Computed values

F-43m CdS(110) with an I-42d AgInSe2(110) overlayer; r2SCAN+rVV10; interfacial separation energy per unit area 0.98 J/m^2; closest atomic contact across the interface 2.45 angstrom; interfacial dipole 0.17 eV
6H-SiC(000-1)–Ni2Ga3 interface; r2SCAN with HSE06 band edges (remark: this method failed its lab check); electron injection barrier 1.30 eV; hole injection barrier 1.61 eV